gas-phase dissociation W(iPr)F5⁻ → WF5 + iPr⁻; ωB97M-V//ωB97X-D3(BJ) (remark: not checked against measurements); fragmentation energy at 0 K 4.92 eV